First-principles data

crystal; case; theory; remark; result
reaction Hf(N(CH3)2)3(NH3)(Cp)* → Hf(HN(CH3)2)(N(CH3)2)2(NH2)(Cp)* on Hf/N-terminated HfN(100); -; harmonic transition-state theory on RPBE//rev-vdW-DF2; a much lower path may exist; "log10 of the rate constant of the forward reaction in s⁻¹ at 200 °C 1.2; log10 of the rate constant of the forward reaction in s⁻¹ at 300 °C 3.3; log10 of the rate constant of the forward reaction in s⁻¹ at 400 °C 4.7; decadic logarithm of the backward rate coefficient in s⁻¹ at 300 °C -3.8"
the reaction SiH4* → SiH3* + H* on Mo(321) precovered with 1.8 acac per nm²; 1.67 nm² cell, acac: acetylacetonate; harmonic transition-state theory on r²SCAN+rVV10//rev-vdW-DF2; "the same calculation in rev-vdW-DF2 missed its lab check on clean surfaces' barriers; an adsorbed state may be short-lived; it may split as it lands; the layer has a lower arrangement that the search missed"; "log10 of the rate constant of the forward reaction in s⁻¹ at 200 °C 12.4; log10 of the rate constant of the forward reaction in s⁻¹ at 300 °C 12.5; log10 of the rate constant of the forward reaction in s⁻¹ at 400 °C 12.6"
*SiHCl₂ → *SiHCl + *Cl over Rh(100); -; harmonic transition-state theory on r²SCAN+rVV10//rev-vdW-DF2; "the same calculation in rev-vdW-DF2 missed its lab check on barriers; further bonds break past the saddle"; "log10 of the rate constant of the forward reaction in s⁻¹ at 200 °C 12.3; log10 of the rate constant of the forward reaction in s⁻¹ at 300 °C 12.3; log10 of the rate constant of the forward reaction in s⁻¹ at 400 °C 12.3; base-10 logarithm of the per-site reverse rate constant in s⁻¹ at 300 °C and unit coverages 3.6"
surface reaction ScBr₃(ads) → ScBr₂(ads) + Br(ads) on Al₃Sc(111) (Al/Sc termination, Al precoverage 16.4 nm⁻²); 1.16 nm² cell; harmonic transition-state theory on rev-vdW-DF2; "this method missed its lab check on clean surfaces' barriers; the surface itself rearranges; the barrier may be too high, as the path starts above the reactants' lowest state; may be too fast, as any rise to the separated fragments isn't counted"; "log10 of the rate constant of the forward reaction in s⁻¹ at 200 °C 1.6; log10 of the rate constant of the forward reaction in s⁻¹ at 300 °C 3.6; log10 of the rate constant of the forward reaction in s⁻¹ at 400 °C 4.9"
elementary step BH₃* ⟶ BH₂* + H* on a Ru(0001) surface precovered with hexafluoroacetylacetonate at 1.3 nm⁻²; 1.59 nm² cell, hfac: hexafluoroacetylacetonate; harmonic transition-state theory on RPBE//rev-vdW-DF2; -; "log10 of the rate constant of the forward reaction in s⁻¹ at 200 °C 10.5; log10 of the rate constant of the forward reaction in s⁻¹ at 300 °C 11.1; log10 of the rate constant of the forward reaction in s⁻¹ at 400 °C 11.5; base-10 logarithm of the per-site reverse rate constant in s⁻¹ at 300 °C and unit coverages 11.8"
reaction IrO(Cp)* → Ir(Cp)* + O* on Ir(100); -; harmonic transition-state theory on RPBE//rev-vdW-DF2; an adsorbate's ring lies on the surface, and has nearly left its metal; "log10 of the rate constant of the forward reaction in s⁻¹ at 200 °C 3.9; log10 of the rate constant of the forward reaction in s⁻¹ at 300 °C 5.4; log10 of the rate constant of the forward reaction in s⁻¹ at 400 °C 6.5"
SiICH₃* → CH₃* + SiI* on the Si-terminated C49-TiSi₂(021) surface (a < c < b); -; harmonic transition-state theory on r²SCAN+rVV10//rev-vdW-DF2; the same calculation in rev-vdW-DF2 missed its lab check on barriers; "log10 of the rate constant of the forward reaction in s⁻¹ at 200 °C -0.8; log10 of the rate constant of the forward reaction in s⁻¹ at 300 °C 1.6; log10 of the rate constant of the forward reaction in s⁻¹ at 400 °C 3.3; base-10 logarithm of the per-site reverse rate constant in s⁻¹ at 300 °C and unit coverages -2.7"
elementary step RuCl(CO)₂* → Ru(CO)₂* + Cl* at the Al/Ru-terminated (110) surface of RuAl; -; harmonic transition-state theory on rev-vdW-DF2; this method missed its lab check on barriers; "log10 of the rate constant of the forward reaction in s⁻¹ at 200 °C 8.2; log10 of the rate constant of the forward reaction in s⁻¹ at 300 °C 8.9; log10 of the rate constant of the forward reaction in s⁻¹ at 400 °C 9.4; base-10 logarithm of the per-site reverse rate constant in s⁻¹ at 300 °C and unit coverages 9.2"